bare Ir(111), surface Ir atom (bonded to 9 Ir, and to O of the adsorbate; 0.1 Å above the adsorbate-free surface's top heavy atom; one of 4 alike) beside reacted H2O2 (split into H2O (on Ir) and O (on Ir)), coverage 0.98 per nm² by r2SCAN on r2SCAN+rVV10 geometries (remark: other products may be lower) -> Bader charge of Ir (ground state) 0.15 e, Bader charge of Ir (with the core hole, counting its charge) -0.01 e, range of the initial-state Ir 4f7/2 shifts over the like atoms (highest less lowest) 0.08 eV